Calculated properties

[r²SCAN+rVV10] γ-FeO(OH) [Cmc21]: calculated least direct gap = 1.61 eV
[r2SCAN meta-GGA] MnF4 [I4/mmm]: calculated least direct gap = 0.31 eV